First-principles data

HSE06 run on 4H-SiC (P6_3mc, No. 186), Ga_C, on the 2b site with 4 Si neighbours at a mean 1.88 Å finished: shortest Ga–Si separation, defect charge -1 = 2.15 Å, displacement of Ga from the lattice site in charge state -1 = 0.00 Å